Compound & Case & Functional & Remark & sum of IAO charges on the outer-shell water molecules [e] \\
\hline
CrI(H2O)5²⁺ (aq) & spin-3/2 octahedral complex & ωB97M-V/SMD//B3LYP-D4 with 12 explicit outer waters & - & 0.77 \\
[Ir(NH3)2(H2O)4]⁴⁺(aq) & doublet state, octahedral geometry & ωB97M-V/SMD//B3LYP-D4 with 12 explicit outer waters & a species often fell apart among outer waters & 1.10 \\